compound; space group; case; theory; result
Mo6Ni6C; Fd-3m; -; r2SCAN meta-GGA; net magnetic moment μ 0.0 μB/atom
Mn3Co4Ga; R-3m; -; r2SCAN meta-GGA; "theoretical density 8.31 g/cm3; formation energy ΔE_cp relative to the most competing phases 28 meV per atom; atomisation energy per atom 4.11 eV per atom; density of states at the Fermi level 0.39 per eV per atom"
As2Cl; C2/m; (20-3) surface; r²SCAN+rVV10; surface energy γ 0.2 J/m2
BeZnSi2P4; I-4; -; r²SCAN+rVV10; calculated bandgap energy 1.5 eV